DFT results

Q: What does r²SCAN give for rhombohedral Co₇Mo₃Nb₃ (space group R3m) (+1% uniaxial strain along [0001])?
A: The average volume per atom is 13.0 Å3/atom.